Calculated properties

Calculations on RbPuF4 [Pnma] with r²SCAN shifted to the HSE06 gap yield a static index of refraction (electronic only) of 1.55, a high-frequency relative permittivity of 2.41, an index of refraction n for 589 nm light of 1.56, an optical anisotropy Δn in the long-wavelength limit of 0.003, a refractive-index anisotropy at 589 nm of 0.003 and a νd of 81.
With r²SCAN+rVV10, we obtain for Bi2In2Se5 [P-3m1] an average interband ε₂ between 800 and 2500 nm of 14.